Simulation summary

[LDA] tetragonal Cd2SnSiN4 (I-4): hole mass (harmonic mean over directions) = 0.986 m_e, shear modulus (Hill average) = 72.54 GPa, Young's modulus (Hill average) = 189.8 GPa, elastic constant C11 = 236.3 GPa, elastic constant C12 = 129.7 GPa
[r²SCAN+D3(BJ)] tetragonal Ti3Mo2 (I4/mmm): formation energy = -0.04 eV/atom
[HSE06] rhombohedral ScAsO3 (R3m) (remark: doubtful): hole mass (harmonic mean over directions) = 2.688 m_e
[PBEsol] monoclinic Cs2Li3At5 (C2/m), (100) plane strained biaxially by +3.6%: energy relative to the unstrained cell = 4.158 meV/atom, mean in-plane stress, positive in tension = 0.442 GPa